Simulation summary

G0W0@ωB97X-D3(BJ)//ωB97X-D3(BJ) run on gaseous InCl3(NCMe), name: (acetonitrile)trichloroindium (remark: not checked against measurements) finished: binding energy of occupied level 14 counted down from the HOMO, degenerate levels counted once = 26.7 eV, binding energy of occupied level 15 counted down from the HOMO, degenerate levels counted once = 30.8 eV
G0W0@ωB97X-D3(BJ)//ωB97X-D3(BJ) run on gaseous SbMe2(OSiMe3), name: dimethyl(trimethylsiloxo)antimony (remark: not checked against measurements) finished: binding energy of occupied level 14 counted down from the HOMO, degenerate levels counted once = 22.7 eV, binding energy of occupied level 15 counted down from the HOMO, degenerate levels counted once = 29.0 eV
G0W0@ωB97X-D3(BJ)//ωB97X-D3(BJ) run on gaseous Al(EtCp)Me2, name: (ethylcyclopentadienyl)dimethylaluminium (remark: not checked against measurements) finished: binding energy of occupied level 14 counted down from the HOMO, degenerate levels counted once = 16.9 eV, binding energy of occupied level 15 counted down from the HOMO, degenerate levels counted once = 17.8 eV, binding energy of occupied level 16 counted down from the HOMO, degenerate levels counted once = 18.2 eV, binding energy of occupied level 17 counted down from the HOMO, degenerate levels counted once = 20.6 eV, binding energy of occupied level 18 counted down from the HOMO, degenerate levels counted once = 21.3 eV, binding energy of occupied level 19 counted down from the HOMO, degenerate levels counted once = 22.6 eV
G0W0@ωB97X-D3(BJ)//ωB97X-D3(BJ) run on gaseous SbH(NHMe)2, name: hydridobis(methylamido)antimony (remark: not checked against measurements) finished: binding energy of occupied level 14 counted down from the HOMO, degenerate levels counted once = 26.7 eV
G0W0@ωB97X-D3(BJ)//ωB97X-D3(BJ) run on gaseous SnMe3(OPh), name: trimethyl(phenoxo)tin (remark: not checked against measurements) finished: binding energy of occupied level 14 counted down from the HOMO, degenerate levels counted once = 16.2 eV, binding energy of occupied level 15 counted down from the HOMO, degenerate levels counted once = 17.1 eV, binding energy of occupied level 16 counted down from the HOMO, degenerate levels counted once = 19.0 eV, binding energy of occupied level 17 counted down from the HOMO, degenerate levels counted once = 19.5 eV, binding energy of occupied level 18 counted down from the HOMO, degenerate levels counted once = 22.4 eV, binding energy of occupied level 19 counted down from the HOMO, degenerate levels counted once = 23.0 eV
G0W0@ωB97X-D3(BJ)//ωB97X-D3(BJ) run on gaseous AlMe2(OtBu), name: (tert-butoxo)dimethylaluminium (remark: not checked against measurements) finished: binding energy of occupied level 14 counted down from the HOMO, degenerate levels counted once = 22.4 eV, binding energy of occupied level 15 counted down from the HOMO, degenerate levels counted once = 24.7 eV, binding energy of occupied level 16 counted down from the HOMO, degenerate levels counted once = 30.0 eV